Simulation summary

CaYPd6 (No. 187), Ca_i⁰, 24-site supercell
functional: optB88-vdW
density of states within about 0.4 eV of the Fermi level: 0.404 states/eV per atom

Mg4Rh2Ag3 (P-3m1), neutral Ag-on-Rh antisite, 36-atom cell
functional: optB88-vdW
density of states within about 0.4 eV of the Fermi level: 0.320 states/eV per atom

Sc2ZrGa2 (No. 127), Si_Ga, 1 of 12 replaced
functional: DFT-r2SCAN
density of states within about 0.4 eV of the Fermi level: 1.040 states/eV per atom

Ba4Pt8As3P (No. 21)
functional: r2SCAN+D3(BJ)
density of states within about 0.4 eV of the Fermi level: 0.348 states/eV per atom
energy of mixing from BaPt2P and BaPt2As in the I41/amd structure: -4.074 meV/atom

Ta3Mo2Rh (No. 123), Fe_Mo, 1 of 8 replaced
functional: DFT-r2SCAN
density of states within about 0.4 eV of the Fermi level: 0.613 states/eV per atom
spin polarisation near the Fermi level: 4.74 %
net spin moment of the cell: 1.011 μB
largest spin moment on one atom: 1.719 μB

Sc2Ti2N3 (No. 2), O_N (next to 4 Sc and 2 Ti), 1 of 15 replaced
functional: DFT-r2SCAN
density of states within about 0.4 eV of the Fermi level: 0.395 states/eV per atom

SrCuO2 (No. 63)
functional: r2SCAN+rVV10
density of states within about 0.4 eV of the Fermi level: 0.174 states/eV per atom

MnCo3Se4 (P-43m)
functional: AM05
density of states within about 0.4 eV of the Fermi level: 0.894 states/eV per atom
spin polarisation near the Fermi level: -5.01 %
largest spin moment on one atom: 1.316 μB